First-principles data

With HSE06@PBE, we obtain for the (11-20) surface of AlInN2 (space group R3m) (9.9 Å film) an electron affinity χ of 4.1 eV.

With r2SCAN+D3(BJ), we obtain for a sheet of Ga2TeSe (space group P3m1) (3 layers) (remark: doubtful) an electron affinity χ of 3.7 eV.

With PBE, we obtain for S at the N position (S_N) (site 3 of 4) in GeSi₂N₄ (space group P2₁/m) (sublattice concentration 1/16) a calculated largest energy gap near the Fermi level of 2.825 eV and a calculated energy gap between occupied and unoccupied states of 0.000 eV.

Calculations on Ga at the Mg position (Ga_Mg) in magnesium metasilicate (space group C2/m) (sublattice concentration 1/6) with PBE+D3 (remark: doubtful) yield a total spin moment per cell of 0.479 Bohr magnetons and a highest spin magnetic moment among all atomic sites of 0.357 Bohr magnetons.

With PBEsol, we obtain for Ti2TaN3 (space group P-3m1) an electronic density of states near the Fermi level (within about 0.4 eV) of 0.421 states/eV per atom.

With PBEsol, we obtain for Sn at the Ga position (Sn_Ga) (next to 3 As and 1 Sb) in InGa₂AsSb₂ (space group P3m1) (sublattice concentration 1/8) an a-axis lattice constant of 4.370 Å, a c-axis length of 10.64 Å, a mean dopant–neighbour distance over the 4 closest atoms of 2.772 Å and a relative change in mean atomic volume of 2.590 %.

With PBEsol, we obtain for a 2D sheet of NbW₃Te₄Se₄ an electronic density of states near the Fermi level (within about 0.4 eV) of 0.511 states/eV per atom.

With LDA, we obtain for the (11-20) surface of B2NP (space group R3m) (4.4 Å film) (remark: doubtful: it includes the strain energy of another functional's geometry) a γ_surf of 1.3 J m⁻².